DFT results

VS2 (I-42d) was studied in LDA, where its magnetic moment per atom equals 0.3 μB/atom.

Within HSE06, NbTaSc2O8 (#65) (1/1 superlattice) is found to have a computed band-gap energy of 3.7 eV.